monoclinic hafnia [#14], strontium–strontium defect pair (Sr_Hf–Sr_Hf) by PBE0 (remark: the host may rearrange around Sr_Hf–Sr_Hf(0); the host may rearrange around Sr_Hf(0)) => pairing energy for (Sr_Hf–Sr_Hf) (q = 0) from Sr_Hf (q = 0) + Sr_Hf (q = 0) (positive means attraction) 1.35 eV